First-principles data

| crystal | case | theory | remark | upward shift of the SiO2 band edges relative to silicon caused by the dopant [eV] |
|---|---|---|---|---|
| Sb in place of Si at the interface of SiO2 on Si(110), abrupt model | 1.59×10¹⁴ per cm² | r2SCAN | a nearly equal site gives another shift; includes band bending; an idealized interface; this method failed its lab check | -0.64 |
| Al in place of Si at the interface of SiO2 on Si(001), graded model | 1.69×10¹⁴ per cm² | HSE06 | includes band bending; an idealized interface; this method failed its lab check | 0.58 |
| substitutional P at the SiO2/Si(001) interface, Si site, graded interface model | impurity sheet density 0.84×10¹⁴ cm⁻² | r2SCAN | includes band bending; an idealized interface; this method failed its lab check | -0.40 |
| substitutional Ga at the SiO2/Si(110) interface, Si site, abrupt interface model | impurity sheet density 0.8×10¹⁴ cm⁻² | r2SCAN | includes band bending; an idealized interface; this method failed its lab check | 0.16 |